Simulation summary

compound & space group & case & theory & remark & filled surface states above valence top [eV] & tensile surface stress averaged over directions [N/m] \\
\hline
M'-TaLuO4(11-1) slab & - & terminated by O over O, O and TaO & r²SCAN & - & 0.35 & 2.9 \\
Ba2La(CO3)3F & P21/m & (001) surface, ending in O over C & r²SCAN & - & 0.57 & -0.2 \\
GeV2O4F2 & Pnma & (010) surface, ending in F over VO & r²SCAN+U & - & 0.63 & 0.5 \\
Mo2DyCsO8(101) slab & P2/c, no. 13 & terminated by O over O and 2 O & r²SCAN & 4f levels left out & 0.28 & 0.4 \\